Computed values

pyrochlore Ca2Ir2O7
functional: DFT (r2SCAN)
theoretical band gap E_g: 0.00 eV

AlZr6N4 in Cmcm
functional: DFT (r2SCAN)
phonon-limited resistivity at room temperature along the most conductive direction (r2SCAN): 38.48 micro-ohm cm

tetragonal Mo2 Si1 in I4/mcm, #140, (112) face
functional: DFT (r2SCAN)
workfunction: 4.16 eV

cubic Cs4 Se4 V1 in P-43n, #218
functional: DFT (r2SCAN)
enthalpy of formation: -1.32 eV per atom

Hf3AlN in Cmcm
functional: r2SCAN, from the optical spectrum
ω_p,intra: 3.96 eV

cubic Ba2 Nb1 O6 Ta1 in Fm-3m, #225
functional: DFT (r2SCAN)
photon-energy span of the optically clear window above the lowest-lying plasmon mode: 0.00 eV
C*: 42
CIELAB L*: 40
CIE a*: 36
b* color value (+ yellow, − blue): 22
lowest principal plasma energy: 1.49 eV

cubic Ga4 N12 P4 Si3 in P-43n, #218
functional: DFT (r2SCAN)
shear modulus: 101 GPa
Young modulus: 255 GPa

CaScB3O7 in P21
functional: DFT (r2SCAN)
shear modulus: 125 GPa
Young modulus: 313 GPa

FeV2O6 in P21/c
functional: r2SCAN+U
bulk modulus: 44 GPa

Zr3SeS5 in Pnma
functional: DD-RSH-CAM with spin-orbit coupling
theoretical difference between the lowest direct and fundamental band gaps (E_dir − E_g) in DD-RSH-CAM: 0.16 eV

BeB2CN4 in Pmmn
functional: HSE06+D3
HSE06 lattice thermal conductivity in the a direction at room temperature from the phonon BTE: 105.62 W/m-K
BTE-calculated LTC along the b axis at room temperature using HSE06: 3.89 W/m-K
lattice part of the thermal conductivity parallel to c at room temperature (Boltzmann transport theory, HSE06 hybrid DFT): 108.59 W/m-K
fractional four-phonon scattering rate Γ_4/Γ_tot of heat-carrying phonons at room temperature from the HSE06 Boltzmann transport equation (BTE): 8.8 %
largest eigenvalue of the κ_l tensor at room temperature (HSE06 + BTE): 108.59 W/m-K
phonon MFP at 50% of cumulative κ_L at room temperature from the HSE06 Boltzmann transport equation: 38.5 nm

MgAuSb in F-43m
functional: DFT (r2SCAN)
magnetic moment: 0.00 Bohr magnetons per atom